Crystal	Symmetry	Method	Result
hexagonal Cu3Co2Hf3	No. 189	DFT (r2SCAN)	abs(m_spin) on Co (SOC) 0.54 Bohr magnetons
monoclinic BiCe2Tl3Se6	No. 12	r²SCAN+rVV10	abs(m_spin) on Ce (SOC) 1.00 Bohr magnetons
Ti10CoSnSb4	I422	DFT (r2SCAN)	abs(m_spin) on Co (SOC) 1.57 Bohr magnetons; total m_s (with SOC) 1.64 μB per formula unit
triclinic IrRbH2Cl8	No. 2	r²SCAN+rVV10	abs(m_spin) on Ir (SOC) 0.70 Bohr magnetons